DFT results

compound	space group	method	result
V3TeBr4Cl3	P1	r2SCAN+U+rVV10	ρ 4.12 g/cm3; signed distance to the hull of all other phases (positive above) 138 meV per atom
BaLiP7	P-1, triclinic	DFT-r2SCAN	ρ 2.37 g/cm3; signed distance to the hull of all other phases (positive above) 47 meV per atom; cohesive energy per atom 3.54 eV per atom
VFeH	P4/nmm	DFT-r2SCAN	ρ 6.40 g/cm3; signed distance to the hull of all other phases (positive above) 55 meV per atom; cohesive energy per atom 4.04 eV per atom; DOS(EF) 0.51 per eV per atom
ReVCl6	P-31m, trigonal	DFT-r2SCAN	ρ 3.60 g/cm3; signed distance to the hull of all other phases (positive above) 27 meV per atom; cohesive energy per atom 3.73 eV per atom